First-principles data

[r2SCAN on HSE06 geometries] bixbyite diindium trioxide, Hf-Mg pair (Hf_In–Mg_In), charge +1, spin 1/2, on the In site with 6 O at a mean 2.18 Å and the In site with 6 O at a mean 2.19 Å, about C1 symmetry, nucleus: In with 5 O at 2.09 to 2.19 Å, 2.58 Å from the atom with the most spin (remark: the isotropic part lacks core polarization): isotropic ¹¹⁵In hyperfine coupling a = -200 MHz, axial ¹¹⁵In hyperfine coupling b (A∥ = a + 2b) = 1.55 MHz
[r2SCAN on HSE06 geometries] indium monophosphide, P-on-In antisite defect (P_In), charge +1, spin 1/2, about C3v symmetry, nucleus: In with 4 P at 2.56 Å, 6.46 Å from the atom with the most spin, mean of 3 alike (remark: its structure isn't quite that of the measured centre; the isotropic part lacks core polarization; in a test radical the isotropic part was over 25% off the all-electron value): isotropic ¹¹⁵In hyperfine coupling a = 44.6 MHz, axial ¹¹⁵In hyperfine coupling b (A∥ = a + 2b) = 2.43 MHz
[PBEsol on HSE06 geometries] gallium mononitride, In-F pair (In_Ga–F_i), charge 0, spin 1/2, about C1 symmetry, nucleus: In with 4 N at 2.12 to 2.14 Å, part of the defect, 3.44 Å from the atom with the most spin (remark: this charge is never the stable one; the isotropic part lacks core polarization): isotropic ¹¹⁵In hyperfine coupling a = -1.14 MHz, axial ¹¹⁵In hyperfine coupling b (A∥ = a + 2b) = 0.22 MHz
[DD-PBE0 on HSE06 geometries] monoclinic hafnium(IV) oxide, In-Li pair (In_Hf–Li_i), charge +1, spin 1/2, about C1 symmetry, nucleus: In with 7 O at 2.11 to 2.46 Å and 1 Li at 2.36 Å, part of the defect, 4.44 Å from the atom with the most spin (remark: the isotropic part lacks core polarization): isotropic ¹¹⁵In hyperfine coupling a = -133 MHz, axial ¹¹⁵In hyperfine coupling b (A∥ = a + 2b) = 6.47 MHz